Computed values

ωB97M-V//r2SCAN+rVV10 with a CCSD(T) cluster correction run on Si(100)-(2×1) passivated with one H per dimer atom (two per dimer), etch step (*Si)2(*SiH)SiH + H2O(g) + H2O(g) → (*Si)2SiH(OH) + *SiH2 + H2O(g) (H2O breaking the Si-Si dimer bond, with a second H2O as the proton's relay), cell area 1.18 nm² (remark: not checked against measurements) finished: co-adsorption energy of both molecules before reaction (negative if bound) = -0.53 eV, reaction energy (from the separated reactants to the separated products) = -0.79 eV, reaction energy (from the separated reactants to the adsorbed products, before desorption) = -1.09 eV, desorption energy of the gaseous product = 0.31 eV
RPBE//r2SCAN+rVV10 run on α-cristobalite SiO2(101) with 4.9 single silanols per nm², reaction O-H* + SiMe3(OMe) + MeNH2 → O-SiMe3* + MeOH + MeNH2 (first ligand exchange), 1.63 nm² cell (remark: not checked against measurements) finished: co-adsorption energy of both molecules before reaction (negative if bound) = -0.33 eV, reaction energy (from the separated reactants to the separated products) = -0.05 eV, reaction energy (from the separated reactants to the separated products, at the best site found) = -0.09 eV, reaction energy (from the separated reactants to the adsorbed products, before desorption) = -0.17 eV, desorption energy of both gaseous products = 0.12 eV
r2SCAN+rVV10 run on β-Si3N4(0001) surface with 6.0 NH2/nm² and 6.0 NH/nm², reaction N-HfCl3* + NH3 + NH3 → N-HfCl2(NH2)* + NH3·HCl (co-reactant's ligand exchange; following N-H* + HfCl4 → N-HfCl3* + HCl; the grafted Hf is bonded to one N and three NH2 of the surface), surface supercell of 1.50 nm² (remark: not checked against measurements) finished: co-adsorption energy of both molecules before reaction (negative if bound) = -0.94 eV, reaction energy (from the separated reactants to the adsorbed products, before desorption) = -0.46 eV